Relaxed structures from a DFT study of Ga on Al's site next to a vacancy of Al in Al2O3 (C2/m); on the Al site with 4 O at a mean 1.77 Å and the Al site with 4 O at a mean 1.77 Å

They can include metastable forms, forms that only their symmetry keeps from distorting, and reference structures, such as a clean host or a free molecule. Many lattices were held, and may come from another functional. Learned potentials proposed many of the starting structures, and made any amorphous part.

A supercell with the defect (74 Al, 1 Ga and 114 O atoms, charge -2, net moment 1 μB), relaxed in HSE06:
189
Lattice="1.3533 11.64 -5.4554 -10.4556 5.82 -5.4297 3.1978 7.275 10.8979" pbc="T T T"
Al -8.441 14.56 -9.276
Al -8.449 17.457 -9.27
O -8.021 11.645 -7.567
O -8.055 14.56 -7.563
O -8.051 17.463 -7.558
Ga -5.23 12.923 -7.076
Al -5.207 15.951 -7.061
O -4.264 14.502 -6.775
Al -2.432 14.509 -6.457
Al -8.236 10.186 -6.433
Al -8.344 13.092 -6.431
Al -8.348 16.006 -6.422
O -0.56 11.64 -5.803
O -6.56 13.09 -5.783
O -6.505 15.99 -5.813
O -6.504 18.895 -5.812
O -6.479 10.177 -5.652
Al -4.528 10.164 -5.375
O -2.606 10.173 -5.164
O -8.51 8.713 -5.056
O -8.517 11.643 -5.078
O -2.571 13.071 -5.082
O -8.506 14.56 -5.059
O -2.585 15.993 -5.088
Al -6.641 5.83 -4.452
Al -6.661 17.445 -4.451
Al -6.668 20.374 -4.454
Al -6.71 8.741 -4.399
Al -0.838 10.179 -4.425
Al -6.717 11.606 -4.393
Al -0.754 13.094 -4.448
Al -6.651 14.517 -4.449
O -4.872 8.757 -4.235
O -4.876 11.58 -4.248
O 1.062 10.187 -4.118
O 1.082 13.101 -4.12
O -4.806 14.473 -4.13
O -4.815 17.422 -4.14
Al -3.892 12.957 -3.854
Al -3.896 15.944 -3.861
Al -3.893 7.369 -3.85
O -6.947 4.36 -3.314
O -6.977 7.26 -3.295
O -1.063 8.716 -3.306
O -1.069 11.645 -3.308
O -6.981 13.085 -3.293
O -1.066 14.549 -3.315
O -6.956 15.985 -3.317
O -6.951 18.899 -3.316
O -6.943 21.807 -3.299
O -7.066 10.168 -3.236
O -3.501 15.984 -2.158
O -3.506 18.921 -2.152
O -3.484 4.341 -2.133
O -3.502 7.271 -2.13
O -3.509 13.064 -2.133
O -3.405 10.176 -2.018
Al -0.641 5.803 -1.61
Al -6.563 7.248 -1.598
Al -0.659 8.724 -1.608
Al -6.562 10.161 -1.583
Al -0.667 11.641 -1.608
Al -6.562 13.085 -1.597
Al -0.661 14.557 -1.606
Al -6.574 15.994 -1.606
Al -0.627 17.473 -1.585
Al -6.576 18.911 -1.605
Al -6.559 21.827 -1.6
O 0.306 4.363 -1.322
O -5.633 5.786 -1.312
O 0.27 7.272 -1.321
O -5.605 8.708 -1.329
O 0.26 10.185 -1.311
O -5.615 11.617 -1.329
O 0.258 13.093 -1.31
O -5.63 14.545 -1.324
O 0.268 15.998 -1.309
O -5.642 17.453 -1.333
O -5.639 20.364 -1.315
Al -3.785 5.791 -1.016
Al 2.105 13.116 -0.99
Al -3.802 14.545 -1.022
Al -3.796 17.454 -1.034
Al -3.804 20.373 -1.007
Al -3.807 8.67 -0.944
Al -3.814 11.679 -0.93
O -1.996 17.463 -0.46
O -1.948 2.907 -0.368
O -1.957 5.819 -0.376
O -1.974 8.747 -0.377
O -1.972 11.623 -0.37
O -7.821 13.159 -0.36
O -1.983 14.536 -0.381
O -7.823 10.12 -0.348
O -3.967 16.004 0.337
O -3.97 18.917 0.329
O -3.941 7.261 0.381
O -3.957 10.188 0.421
O 1.956 11.642 0.371
O -3.959 13.09 0.381
O 1.96 14.548 0.373
O -3.955 21.846 0.363
Al -2.155 18.916 0.935
Al -2.116 4.36 1.002
Al -2.109 7.27 1.016
Al -2.119 10.206 1.016
Al -8.116 11.643 1.027
Al -2.11 13.142 1.033
Al -2.161 16.009 0.957
O -0.283 4.364 1.307
O -0.278 7.302 1.298
O -6.171 8.71 1.316
O -0.272 10.219 1.325
O -6.204 11.645 1.32
O -0.265 13.166 1.33
O -6.162 14.568 1.335
O -6.156 17.467 1.33
O -6.161 20.368 1.343
O -0.394 16.024 1.417
O -0.395 18.91 1.423
Al 0.662 2.921 1.625
Al 0.643 5.829 1.577
Al -5.256 7.25 1.609
Al 0.661 8.754 1.624
Al -5.284 10.189 1.627
Al 0.652 11.695 1.614
Al -5.268 13.094 1.628
Al 0.67 14.679 1.615
Al -5.22 16.012 1.628
Al -5.215 18.918 1.624
O -2.351 17.468 2.034
O -2.391 5.822 2.144
O -2.407 8.742 2.133
O -2.403 11.673 2.139
O -2.497 14.57 2.144
O -2.529 20.372 2.077
Al -0.58 17.462 2.556
O 1.074 5.836 3.25
O 1.042 2.919 3.333
O 1.047 8.745 3.327
O -4.858 10.192 3.325
O 1.046 11.664 3.323
O -4.859 13.088 3.332
O 1.115 14.56 3.319
O -4.824 16.005 3.335
O 1.069 17.445 3.302
O 1.106 20.346 3.316
Al -2.008 8.761 3.844
Al -2.005 11.717 3.848
Al -2.029 14.709 3.838
O -1.086 7.31 4.143
O -1.097 10.235 4.13
O -6.984 11.64 4.15
O -1.098 13.199 4.119
O -1.004 16.137 4.12
O -0.979 18.713 4.112
O -6.975 14.555 4.153
Al 0.865 16.017 4.448
Al 0.878 18.881 4.443
Al 0.772 4.429 4.482
Al 0.768 7.232 4.486
Al 0.747 10.19 4.465
Al -5.147 11.644 4.477
Al 0.746 13.129 4.457
Al -5.136 14.555 4.473
O -3.33 8.748 5.059
O 2.593 10.205 5.073
O -3.302 11.654 5.09
O 2.599 13.093 5.083
O -3.325 14.549 5.081
O 2.635 15.996 5.101
O 0.712 5.826 5.676
O 0.607 8.739 5.823
O 0.599 11.649 5.816
O -5.3 13.09 5.842
O 0.628 14.557 5.822
Al 2.443 8.73 6.432
Al 2.447 11.642 6.437
Al -3.455 10.178 6.451
Al 2.45 14.544 6.453
O -1.612 10.137 6.784
O -1.6 13.118 6.783
Al -0.685 8.62 7.065
Al -0.702 11.625 7.058
O 2.16 7.298 7.585
O 2.154 10.195 7.578
O 2.147 13.089 7.584
Al 2.555 7.28 9.283
Al 2.558 10.193 9.287
